First-principles data

When LiMnSb (P4/nmm) is calculated with MACE-MPA-0 (machine-learned potential) (remark: not the ground state), the V/N is 21.8 Å³/atom.